Calculated properties

With HSE06 hybrid DFT, we obtain for NaAlSi2O6 jadeite a computed bandgap energy of 7.43 eV.
Calculations on FrAtCl2 (R-3m) with r2SCAN+rVV10 yield a n(At 6p) per atom summed over filled states of 4.7, a VBM-referenced center of mass of the occupied At 6p partial DOS of -1.65 eV, a n(Cl 3p) per atom summed over filled states of 5.5 and a VBM-referenced center of mass of the occupied Cl 3p partial DOS of -2.38 eV.
Calculations on ScMgRhIn3 (Pmma) with r2SCAN meta-GGA yield a nearest-neighbour Mg–Rh distance of 2.63 Å, a nearest-neighbour Rh–In distance of 2.73 Å and a nearest-neighbour Sc–Rh distance of 2.79 Å.
With HSE06 hybrid DFT, we obtain for KTaS5 (P21/c) a computed minimum direct band gap of 2.50 eV, a computed SOC-corrected band gap of 2.42 eV and a computed minimum direct band gap with spin-orbit coupling of 2.49 eV.
With r2SCAN meta-GGA, we obtain for orthorhombic In2Mo3O12 a n(O 2p) per atom summed over filled states of 4.8 and a VBM-referenced center of mass of the occupied O 2p partial DOS of -1.65 eV.
With HSE06 hybrid DFT, we obtain for Pd8Bi2Se (C2/m) a computed SOC-corrected band gap of 0.00 eV.
With r2SCAN meta-GGA, we obtain for Sc4MnRu3 (I4/mmm) an elastic stiffness constant C11 of 201 GPa, an elastic stiffness constant C12 of 107 GPa, an elastic stiffness constant C13 of 81.7 GPa, an elastic stiffness constant C33 of 201 GPa, an elastic stiffness constant C44 of 54.8 GPa and an elastic stiffness constant C66 of 71.6 GPa.
Calculations on Mg4IrPdIn2 (P-6m2) with r2SCAN meta-GGA yield an EFG tensor eigenvalue V_zz for Pd of 1.84 ×10²¹ V/m², a palladium electric field gradient (EFG) asymmetry parameter of 0.00, a size of the Pd NMR quadrupolar coupling C_Q of 29.4 MHz and a maximum palladium nuclear quadrupole resonance (NQR) frequency of 8.81 MHz.
With r2SCAN meta-GGA, we obtain for CaPtGe (Imm2) an orbital-resolved DOS at E_F for Ca 3d (eV⁻¹ per Ca atom) of 0.20, an orbital-resolved DOS at E_F for Pt 5d (eV⁻¹ per Pt atom) of 0.23, an orbital-resolved DOS at E_F for Ge 4s (eV⁻¹ per Ge atom) of 0.040 and an orbital-resolved DOS at E_F for Ge 4p (eV⁻¹ per Ge atom) of 0.41.
With r2SCAN+rVV10, we obtain for Sn3As4 (P-43m) a n(Sn 5s) per atom summed over filled states of 1.3, a VBM-referenced center of mass of the occupied Sn 5s partial DOS of -7.50 eV, a n(Sn 5p) per atom summed over filled states of 2.3, a n(As 4s) per atom summed over filled states of 1.7, a VBM-referenced center of mass of the occupied As 4s partial DOS of -10.17 eV and a n(As 4p) per atom summed over filled states of 3.5.
With r2SCAN+rVV10, we obtain for InSnBi2 (P4/mmm) a CIE L* of 91, a CIELAB red-green coordinate a* of 2, a b* of -2 and a CIELAB chroma of 3.
With r2SCAN meta-GGA, we obtain for Ca2LuSbO6 (R-3) a n(Lu 5d) per atom summed over filled states of 1.3, a VBM-referenced center of mass of the occupied Lu 5d partial DOS of -2.54 eV, a n(Lu 4f) per atom summed over filled states of 14, a VBM-referenced center of mass of the occupied Lu 4f partial DOS of -1.32 eV, a n(Sb 5s) per atom summed over filled states of 0.7 and a VBM-referenced center of mass of the occupied Sb 5s partial DOS of -7.38 eV.
With r2SCAN meta-GGA, we obtain for Th3In5 (Cmcm) an unscreened plasma frequency of 2.50 eV, a Fermi velocity v_F (rms) of 3.67 ×10⁵ m/s, a λ × ρ_0 of 31.0 ×10⁻¹⁶ Ω m², an ω_p,min of 2.27 eV, a max. plasma freq. of 2.89 eV and a ρλ along the most favorable axis of 23.9 ×10⁻¹⁶ Ω m².
With r2SCAN+U, we obtain for Ba2InUO6 (I4/m) a magnetic moment of 0.00 μ_B/atom.
Calculations on Cs2SnOS2 (C2/m) with HSE06 hybrid DFT yield a computed bandgap energy of 3.50 eV.
With r2SCAN meta-GGA, we obtain for YMnSe3 (Pnma) a site-projected magnetic moment of Y of 0.05 μ_B and a site-projected magnetic moment of Mn of 3.93 μ_B.
With r2SCAN meta-GGA, we obtain for BeGa2S4 (I-42m) a m_e* (∥ ab) of 0.24 m_e and an electron mass parallel to the c-axis of 0.42 m_e.
With r2SCAN meta-GGA, we obtain for Mo3PtCuN (P213) an unscreened plasma frequency of 1.57 eV, a Fermi velocity v_F (rms) of 2.03 ×10⁵ m/s and a λ × ρ_0 of 41.8 ×10⁻¹⁶ Ω m².
Calculations on Tl2MnZr2Te6 (C2/m) with r2SCAN+rVV10 yield an energy above the ground-state hull of 31 meV atom⁻¹, a cohesive energy per atom of 3.95 eV per atom, a ρ_calc of 6.55 g/cc and a spin-orbit-corrected formation energy per atom of -0.721 eV per atom.
Calculations on Ac2CdTcO6 (C2/m) with r2SCAN shifted to the HSE06 gap yield a lowest photon energy with direct absorption coefficient α_dir ≥ 1 μm⁻¹ of 3.46 eV, a computed excess of the optical onset over the energy gap of 0.12 eV, a lowest photon energy with direct absorption coefficient α_dir ≥ 10 μm⁻¹ of 3.69 eV, a direct optical absorption coefficient α at λ = 589 nm of 0.00 per μm and a η_max of an ideal 0.5 μm thick solar cell (direct transitions only) of 1.4 %.
With r2SCAN+rVV10, we obtain for KPaPuS4 (Imma) a n(Pu 5f) per atom summed over filled states of 5.3, a VBM-referenced center of mass of the occupied Pu 5f partial DOS of -1.28 eV, a n(S 3p) per atom summed over filled states of 4.6 and a VBM-referenced center of mass of the occupied S 3p partial DOS of -3.50 eV.
Calculations on Ta2CAs (R3m) with r2SCAN meta-GGA yield a density of states at the Fermi level of 0.42 per eV per atom.
Calculations on PrNi4B (P6/mmm) with r2SCAN meta-GGA yield an average volume per atom of 12.8 Å^3/atom.
With r2SCAN meta-GGA, we obtain for MgPd8Cu2 (C2/m) an Im ε_inter at ħω = 3 eV of 11 and an Im ε_inter at ħω = 5 eV of 5.5.